Calculated properties

* Sr₂TiNbO₆ [P4/mmm, no. 123], ε_[001] = -1.2%, uniaxial: DFT-PBE calculated band gap 0.0 eV